Relaxed structures from a DFT study of interstitial Cu at the Ga core of the Frank partial of vacancy type in GaAs (F-43m)

They can include metastable forms and reference structures, such as a clean host or a free molecule. Learned potentials proposed many of the starting structures, and made any amorphous part.

The defect in the dipole's cell (As308CuGa308, charge -1), relaxed in r2SCAN:
617
Lattice="21.3215 -21.2769 -1.8854 20.0624 21.2769 1.9412 0 0 16.0337" pbc="T T T"
As 23.978 -11.87 0.049
Ga 26.298 -11.031 0.029
As 26.3 -8.569 0.031
Ga 28.551 -7.604 0.007
As 33.082 -7.459 0.038
Ga 7.865 -6.64 0.044
As 28.541 -5.189 0.012
Ga 24.012 -4.531 0.038
As 7.912 -4.173 0.034
Ga 30.608 -3.894 0.016
Ga 10.276 -3.618 -0.035
Ga 3.359 -2.959 0.029
As 24.06 -2.099 0.029
Ga 26.33 -1.245 -0.003
As 3.499 -0.474 0.042
As 37.727 -0.352 0.048
As 19.113 -18.338 0.09
Ga 21.5 -17.576 0.092
As 21.589 -15.113 0.071
Ga 23.949 -14.335 0.06
Ga 16.951 -14.099 0.076
As 17.005 -11.635 0.069
Ga 19.352 -10.946 0.064
Ga 12.429 -10.406 0.076
As 19.382 -8.497 0.061
As 12.445 -7.954 0.087
Ga 21.705 -7.752 0.052
Ga 14.813 -7.392 0.058
Ga 35.283 -6.265 0.054
As 21.713 -5.308 0.053
As 14.843 -4.962 0.059
Ga 17.187 -4.328 0.066
As 35.303 -3.738 0.051
Ga 37.655 -2.85 0.056
As 17.224 -1.91 0.09
Ga 19.534 -1.172 0.071
Ga 12.683 -0.598 0.09
Ga 14.943 2.116 0.213
As 12.589 1.735 0.861
Ga 9.479 7.57 1.797
As 7.366 6.182 1.937
As 14.09 7.652 1.924
As 9.54 10.029 1.877
As 16.31 11.024 1.949
Ga 11.692 11.33 1.919
Ga 27.467 -14.289 2.034
As 27.481 -11.784 2.039
Ga 29.692 -10.619 2.016
As 29.768 -8.155 2.031
Ga 25.162 -7.749 2.04
Ga 31.897 -6.783 2.042
As 25.169 -5.292 2.042
Ga 27.451 -4.396 2.026
As 31.909 -4.262 2.038
As 4.503 -3.843 2.033
Ga 6.89 -3.173 2.043
Ga 34.076 -2.947 2.047
As 27.596 -1.938 2.031
Ga 22.97 -1.246 2.047
As 7.16 -0.669 2.033
Cu 29.55 -0.608 2.034
As 34.111 -0.314 2.04
Ga 4.814 0.312 2.025
Ga 38.965 0.458 2.05
Ga 31.961 0.999 2.031
As 22.979 1.181 2.045
Ga 25.291 1.944 2.033
As 4.973 2.814 2.007
As 32.157 3.486 2.02
Ga 7.383 3.606 2.012
Ga 34.549 4.036 2.023
As 25.294 4.353 2.024
As 18.53 4.524 2.045
Ga 27.636 4.923 2.02
Ga 20.817 5.304 2.027
As 34.654 6.521 2.012
As 27.721 7.355 2.005
As 20.841 7.743 1.995
Ga 30.099 7.862 2.007
Ga 23.155 8.478 1.998
Ga 16.331 8.581 1.965
As 30.124 10.316 1.999
As 23.187 10.921 1.983
Ga 25.526 11.601 1.989
Ga 18.612 11.865 1.965
As 25.563 14.047 1.978
As 18.642 14.322 1.955
Ga 20.981 15.103 1.967
As 21.052 17.562 1.958
As 22.684 -18.406 2.1
Ga 17.948 -17.485 2.093
As 25.124 -15.149 2.066
As 18.069 -15.007 2.08
Ga 20.432 -14.272 2.077
As 20.487 -11.808 2.067
As 13.548 -11.337 2.07
Ga 22.826 -11.038 2.056
Ga 15.901 -10.716 2.073
As 22.851 -8.578 2.053
As 15.923 -8.267 2.073
As 8.958 -7.574 2.053
Ga 18.27 -7.622 2.066
Ga 11.306 -6.969 2.061
As 18.293 -5.186 2.07
As 11.322 -4.49 2.064
Ga 20.607 -4.453 2.059
Ga 13.728 -4.116 2.064
As 20.667 -2.016 2.061
As 13.69 -1.722 2.071
Ga 16.062 -1.075 2.079
As 16.245 1.316 2.091
Ga 18.511 2.094 2.061
Ga 13.982 5.256 2.128
As 11.561 4.748 2.524
As 12.737 1.494 3.381
As 10.852 6.882 3.674
Ga 12.899 8.273 3.91
As 12.9 10.706 3.926
As 15.158 14.247 3.944
As 17.516 17.599 3.948
As 19.976 20.876 3.947
Ga 26.286 -11.03 4.044
As 26.292 -8.566 4.047
As 12.447 -7.941 4.043
Ga 28.528 -7.571 4.029
As 33.087 -7.471 4.039
As 28.529 -5.167 4.047
As 35.303 -3.739 4.048
Ga 3.357 -2.962 4.029
As 3.499 -0.478 4.001
Ga 1.166 0.397 3.995
Ga 35.385 0.526 4.041
Ga 21.85 2.021 4.05
Ga 15.028 2.114 4.025
As 8.554 2.61 4.043
As 35.626 3.055 4.032
Ga 3.755 3.65 3.993
As 28.727 4.11 4.044
As 21.907 4.454 4.038
Ga 31.112 4.482 4.038
Ga 24.214 5.189 4.044
Ga 17.422 5.345 4.048
As 31.209 6.937 4.016
Ga 33.574 7.481 4.019
As 24.268 7.619 4.002
As 17.434 7.779 3.99
Ga 26.607 8.271 3.989
Ga 19.729 8.585 4
As 26.641 10.704 3.987
As 19.748 11.034 3.977
Ga 29.014 11.246 3.999
Ga 15.136 11.768 3.954
Ga 22.073 11.794 3.985
As 22.121 14.25 3.974
Ga 24.473 14.964 3.984
Ga 17.473 15.128 3.957
Ga 19.881 18.399 3.957
As 19.113 -18.34 4.101
Ga 21.502 -17.58 4.105
As 21.588 -15.116 4.084
Ga 23.947 -14.339 4.074
Ga 16.95 -14.102 4.082
As 23.971 -11.872 4.062
As 17.006 -11.639 4.074
Ga 19.353 -10.947 4.071
Ga 12.436 -10.393 4.059
As 19.384 -8.498 4.068
Ga 21.708 -7.753 4.059
Ga 14.811 -7.372 4.083
Ga 7.861 -6.645 4.06
Ga 35.285 -6.268 4.057
As 21.715 -5.309 4.059
As 14.834 -4.936 4.091
Ga 24.015 -4.533 4.051
Ga 17.184 -4.325 4.074
As 7.901 -4.178 4.064
Ga 30.607 -3.89 4.056
Ga 37.654 -2.849 4.062
As 24.06 -2.101 4.064
As 17.225 -1.907 4.062
Ga 26.333 -1.253 4.073
Ga 19.533 -1.165 4.051
Ga 12.691 -0.791 4.129
As 37.726 -0.351 4.053
Ga 8.239 0.106 4.147
As 30.541 0.529 4.052
As 26.38 1.135 4.054
As 19.551 1.265 4.09
As 15.161 4.506 4.09
Ga 10.268 -3.65 4.17
Ga 11.031 3.098 4.246
Ga 29.63 -1.72 4.364
As 10.34 -1.235 4.81
Ga 28.582 1.828 4.823
Ga 9.561 7.334 5.792
As 9.603 9.883 5.836
As 7.351 6.147 5.902
As 13.995 7.526 5.945
Ga 11.692 11.309 5.922
Ga 27.501 -14.31 6.048
As 27.494 -11.8 6.037
Ga 29.722 -10.665 5.96
As 29.78 -8.187 6.008
Ga 31.911 -6.811 6.044
As 4.471 -3.856 6.041
As 34.154 -0.343 6.045
Ga 4.668 0.334 6.028
Ga 25.214 1.912 6.046
As 4.954 2.818 5.997
As 32.162 3.429 6.026
Ga 7.378 3.6 6.017
Ga 34.539 4.031 6.034
As 25.334 4.34 6.031
Ga 27.664 5.056 6.029
Ga 20.8 5.293 6.044
As 34.654 6.516 6.025
As 27.708 7.453 6.013
As 20.853 7.734 6
Ga 30.103 7.883 6.015
Ga 16.247 8.516 5.985
Ga 23.165 8.479 6.004
As 30.131 10.334 6.007
As 23.188 10.919 5.99
As 16.286 10.98 5.966
Ga 25.531 11.581 5.997
Ga 18.592 11.843 5.977
As 25.563 14.033 5.99
As 18.632 14.307 5.966
Ga 20.972 15.095 5.974
As 21.048 17.557 5.963
As 22.695 -18.405 6.113
Ga 17.942 -17.485 6.101
As 25.142 -15.149 6.076
As 18.065 -15.006 6.089
Ga 20.427 -14.272 6.085
As 20.484 -11.809 6.076
As 13.538 -11.316 6.076
Ga 22.821 -11.038 6.067
Ga 15.899 -10.729 6.078
As 22.847 -8.579 6.064
As 15.924 -8.286 6.075
Ga 25.156 -7.749 6.054
As 8.972 -7.581 6.063
Ga 18.268 -7.627 6.073
Ga 11.356 -7.095 6.075
As 25.159 -5.296 6.058
As 18.288 -5.194 6.075
As 11.406 -4.669 6.081
Ga 20.601 -4.461 6.064
Ga 27.424 -4.373 6.059
As 31.939 -4.306 6.057
Ga 13.739 -4.013 6.098
Ga 6.837 -3.172 6.059
Ga 34.094 -2.971 6.055
As 20.623 -2.026 6.065
As 27.708 -1.935 6.083
As 13.84 -1.57 6.137
Ga 22.921 -1.252 6.055
Ga 16.186 -1.033 6.083
As 6.918 -0.649 6.08
Ga 38.971 0.455 6.061
Ga 31.997 0.902 6.091
As 22.931 1.174 6.053
As 16.046 1.369 6.13
Ga 18.376 2.109 6.079
As 18.501 4.535 6.071
Ga 13.888 5.078 6.078
As 12.101 3.438 6.385
As 10.367 -1.191 7.341
Ga 28.615 1.809 7.298
As 10.708 6.878 7.849
Ga 12.826 8.214 7.937
As 12.881 10.671 7.935
Ga 26.297 -11.032 8.046
Ga 28.549 -7.6 8.027
As 28.549 -5.192 8.042
Ga 30.603 -3.851 8.044
Ga 10.276 -3.617 7.982
Ga 3.359 -2.959 8.046
Ga 8.312 0.21 7.97
Ga 1.167 0.398 8.035
As 30.554 0.495 8.041
As 26.388 1.147 8.038
As 8.591 2.822 8.037
As 35.623 3.051 8.039
Ga 3.775 3.65 8.004
As 28.732 4.114 8.013
As 21.914 4.453 8.042
Ga 31.12 4.482 8.022
Ga 24.219 5.191 8.017
As 31.21 6.939 8.017
Ga 33.571 7.496 8.024
As 24.266 7.62 8.015
As 17.445 7.778 7.985
Ga 26.606 8.269 8.034
Ga 19.737 8.582 7.994
As 26.638 10.701 8.013
As 19.749 11.03 7.982
Ga 29.01 11.243 8.011
Ga 15.112 11.762 7.959
Ga 22.073 11.79 7.991
As 15.15 14.248 7.954
As 22.113 14.243 7.981
Ga 24.461 14.954 7.988
Ga 17.468 15.131 7.965
As 17.516 17.602 7.956
Ga 19.886 18.403 7.966
As 20 20.88 7.957
As 19.111 -18.339 8.107
Ga 21.498 -17.577 8.109
As 21.588 -15.114 8.088
Ga 23.948 -14.336 8.077
Ga 16.951 -14.097 8.093
As 23.977 -11.871 8.066
As 17.005 -11.634 8.086
Ga 19.351 -10.947 8.08
Ga 12.429 -10.406 8.093
As 26.3 -8.571 8.05
As 19.38 -8.498 8.078
As 12.445 -7.953 8.104
Ga 21.703 -7.753 8.069
As 33.084 -7.465 8.058
Ga 14.812 -7.392 8.074
Ga 7.865 -6.64 8.06
Ga 35.281 -6.263 8.071
As 21.707 -5.31 8.069
As 14.843 -4.962 8.075
Ga 24.004 -4.53 8.061
Ga 17.186 -4.328 8.081
As 7.912 -4.173 8.051
As 35.302 -3.735 8.07
Ga 37.653 -2.849 8.073
As 24.03 -2.098 8.058
As 17.221 -1.91 8.104
Ga 29.526 -1.7 8.108
Ga 19.529 -1.172 8.083
Ga 26.302 -1.24 8.087
Ga 12.685 -0.599 8.106
As 3.499 -0.474 8.059
As 37.721 -0.351 8.065
Ga 35.374 0.519 8.066
As 19.555 1.259 8.053
Ga 21.851 2.02 8.058
Ga 10.698 4.38 8.142
As 15.105 4.519 8.118
Ga 17.378 5.347 8.081
Ga 14.943 2.115 8.229
As 12.589 1.735 8.877
Ga 9.478 7.57 9.813
As 14.089 7.652 9.939
As 9.54 10.028 9.894
Ga 11.693 11.327 9.934
Ga 29.694 -10.619 10.033
As 29.769 -8.158 10.048
Ga 27.429 -4.38 10.043
As 4.503 -3.843 10.05
As 27.719 -1.944 10.045
As 7.16 -0.669 10.05
Ga 4.813 0.312 10.042
Ga 31.897 1.01 10.047
As 4.972 2.814 10.024
As 32.164 3.486 10.038
Ga 7.383 3.606 10.028
Ga 34.548 4.04 10.04
As 25.295 4.36 10.041
Ga 27.642 4.921 10.037
Ga 20.816 5.305 10.044
As 7.366 6.182 9.954
As 34.656 6.523 10.029
As 27.723 7.355 10.022
As 20.841 7.743 10.012
Ga 30.101 7.861 10.024
Ga 23.155 8.479 10.015
Ga 16.331 8.581 9.982
As 30.124 10.315 10.016
As 23.187 10.922 10
As 16.309 11.024 9.966
Ga 25.526 11.601 10.006
Ga 18.612 11.865 9.982
As 25.563 14.048 9.995
As 18.642 14.322 9.972
Ga 20.98 15.103 9.983
As 21.051 17.562 9.975
As 22.683 -18.406 10.116
Ga 17.945 -17.486 10.11
As 25.124 -15.149 10.083
As 18.068 -15.008 10.097
Ga 20.431 -14.274 10.094
Ga 27.468 -14.289 10.051
As 20.485 -11.81 10.084
As 27.482 -11.784 10.056
As 13.547 -11.337 10.087
Ga 22.824 -11.04 10.072
Ga 15.9 -10.716 10.089
As 22.848 -8.581 10.07
As 15.922 -8.268 10.09
Ga 25.158 -7.751 10.056
As 8.958 -7.574 10.07
Ga 18.268 -7.623 10.083
Ga 11.306 -6.969 10.078
Ga 31.899 -6.787 10.059
As 25.16 -5.298 10.058
As 18.289 -5.187 10.087
As 11.322 -4.489 10.082
Ga 20.603 -4.457 10.076
As 31.918 -4.283 10.054
Ga 13.729 -4.117 10.081
Ga 6.89 -3.174 10.06
Ga 34.066 -2.94 10.064
As 20.646 -2.02 10.079
As 13.69 -1.723 10.088
Ga 22.936 -1.241 10.065
Ga 16.062 -1.075 10.096
As 34.078 -0.301 10.057
Ga 38.96 0.457 10.067
As 22.975 1.185 10.062
As 16.244 1.316 10.108
Ga 25.289 1.954 10.05
Ga 18.51 2.094 10.078
As 18.53 4.523 10.062
Ga 13.983 5.256 10.145
As 11.562 4.749 10.541
As 12.736 1.493 11.397
As 10.851 6.882 11.69
Ga 12.9 8.272 11.926
As 12.9 10.704 11.942
Ga 28.525 -7.568 12.043
Ga 3.357 -2.962 12.046
Ga 29.524 -1.697 11.986
Ga 26.307 -1.248 12.015
As 3.498 -0.478 12.017
Ga 1.165 0.397 12.011
Ga 35.374 0.521 12.048
Ga 15.027 2.114 12.043
As 35.623 3.053 12.048
Ga 3.755 3.649 12.009
As 31.21 6.937 12.035
Ga 33.574 7.482 12.035
As 24.268 7.621 12.019
As 17.434 7.779 12.007
Ga 26.608 8.272 12.004
Ga 19.729 8.585 12.017
As 26.641 10.705 12.004
As 19.747 11.034 11.994
Ga 29.015 11.246 12.015
Ga 15.135 11.768 11.97
Ga 22.073 11.794 12.002
As 15.157 14.248 11.961
As 22.121 14.25 11.991
Ga 24.473 14.964 12.001
Ga 17.472 15.129 11.974
As 17.515 17.599 11.965
Ga 19.88 18.399 11.974
As 19.973 20.876 11.964
As 19.113 -18.34 12.117
Ga 21.501 -17.581 12.121
As 21.587 -15.117 12.101
Ga 23.946 -14.34 12.091
Ga 16.95 -14.103 12.098
As 23.97 -11.873 12.079
As 17.004 -11.64 12.091
Ga 26.285 -11.032 12.06
Ga 19.351 -10.948 12.088
Ga 12.435 -10.394 12.076
As 26.291 -8.569 12.062
As 19.381 -8.5 12.085
As 12.447 -7.941 12.06
Ga 21.705 -7.755 12.076
As 33.09 -7.478 12.054
Ga 14.811 -7.372 12.1
Ga 7.862 -6.645 12.076
Ga 35.284 -6.266 12.073
As 21.709 -5.312 12.077
As 28.535 -5.17 12.051
As 14.834 -4.937 12.109
Ga 24.006 -4.533 12.062
Ga 17.183 -4.326 12.093
As 7.902 -4.179 12.08
Ga 30.6 -3.848 12.062
As 35.302 -3.737 12.062
Ga 37.652 -2.849 12.079
As 24.033 -2.101 12.07
As 17.221 -1.907 12.083
Ga 19.528 -1.165 12.074
Ga 12.692 -0.79 12.147
As 37.72 -0.351 12.07
As 30.555 0.494 12.054
As 26.387 1.14 12.059
As 19.549 1.265 12.108
Ga 21.847 2.022 12.066
As 8.554 2.61 12.059
As 28.733 4.107 12.06
As 15.161 4.507 12.107
As 21.906 4.456 12.055
Ga 31.12 4.48 12.051
Ga 24.213 5.192 12.06
Ga 17.422 5.345 12.065
Ga 10.268 -3.65 12.187
Ga 8.239 0.106 12.164
Ga 11.031 3.097 12.262
As 10.341 -1.235 12.828
Ga 28.615 1.807 12.793
Ga 9.562 7.333 13.81
As 7.351 6.146 13.919
As 9.604 9.882 13.853
Ga 11.693 11.305 13.941
Ga 29.723 -10.665 13.977
As 29.78 -8.188 14.021
Ga 27.423 -4.373 14.049
As 31.938 -4.305 14.049
As 27.708 -1.935 14.027
Ga 4.668 0.334 14.044
Ga 31.996 0.901 14.008
As 4.954 2.818 14.014
Ga 7.378 3.599 14.034
As 25.334 4.34 14.045
Ga 27.664 5.056 14.039
As 34.653 6.516 14.042
As 13.994 7.527 13.963
As 27.708 7.453 14.029
As 20.853 7.734 14.017
Ga 30.102 7.883 14.032
Ga 16.246 8.516 14.002
Ga 23.164 8.479 14.022
As 30.131 10.334 14.024
As 23.188 10.919 14.008
As 16.285 10.98 13.982
Ga 25.531 11.581 14.014
Ga 18.591 11.843 13.994
As 25.564 14.033 14.007
As 18.631 14.307 13.982
Ga 20.972 15.095 13.991
As 21.047 17.557 13.98
As 22.695 -18.405 14.13
Ga 17.945 -17.484 14.118
As 25.142 -15.149 14.093
As 18.065 -15.006 14.106
Ga 20.427 -14.272 14.102
Ga 27.501 -14.31 14.065
As 20.484 -11.809 14.093
As 27.494 -11.8 14.053
As 13.537 -11.318 14.093
Ga 22.821 -11.038 14.083
Ga 15.899 -10.73 14.095
As 22.847 -8.579 14.08
As 15.924 -8.287 14.092
Ga 25.156 -7.749 14.065
As 8.972 -7.58 14.08
Ga 18.268 -7.628 14.091
Ga 11.356 -7.095 14.092
Ga 31.911 -6.811 14.053
As 25.158 -5.296 14.066
As 18.287 -5.194 14.093
As 11.406 -4.67 14.098
Ga 20.601 -4.461 14.082
Ga 13.74 -4.013 14.116
As 4.47 -3.856 14.058
Ga 6.836 -3.173 14.076
Ga 34.094 -2.971 14.07
As 20.623 -2.026 14.086
Ga 22.921 -1.252 14.072
Ga 16.185 -1.033 14.104
As 6.918 -0.649 14.096
As 34.154 -0.342 14.069
Ga 38.971 0.455 14.074
As 22.931 1.174 14.066
As 16.045 1.369 14.148
Ga 25.214 1.911 14.05
Ga 18.376 2.109 14.097
As 32.162 3.429 14.051
Ga 34.538 4.031 14.05
As 18.501 4.535 14.089
Ga 13.888 5.078 14.095
Ga 20.8 5.293 14.061
As 13.84 -1.57 14.156
As 12.101 3.439 14.401
Ga 28.582 1.829 15.268
As 10.366 -1.191 15.358
Ga 29.632 -1.724 15.74
As 10.708 6.877 15.867
Ga 8.31 0.21 15.986
As 30.539 0.528 16.044
As 26.381 1.141 16.044
Ga 3.775 3.65 16.021
As 28.726 4.116 16.029
Ga 31.113 4.484 16.035
Ga 24.219 5.188 16.033
As 31.209 6.939 16.035
Ga 33.571 7.495 16.04
As 24.266 7.618 16.032
As 17.445 7.778 16.002
Ga 12.825 8.213 15.956
Ga 26.605 8.268 16.05
Ga 19.737 8.582 16.011
As 12.881 10.671 15.955
As 26.638 10.701 16.029
As 19.749 11.03 15.999
Ga 29.009 11.244 16.028
Ga 15.112 11.762 15.976
Ga 22.073 11.79 16.008
As 15.151 14.248 15.969
As 22.113 14.243 15.998
Ga 24.461 14.954 16.004
Ga 17.468 15.131 15.982
As 17.516 17.603 15.973
Ga 19.886 18.404 15.983
As 20 20.881 15.973
Ga 1.168 0.399 16.051
Ga 35.386 0.524 16.073
As 19.557 1.259 16.07
Ga 21.854 2.018 16.073
As 8.59 2.821 16.055
As 35.625 3.052 16.055
As 15.104 4.519 16.136
As 21.915 4.452 16.059
Ga 17.378 5.348 16.098
Ga 10.699 4.378 16.159
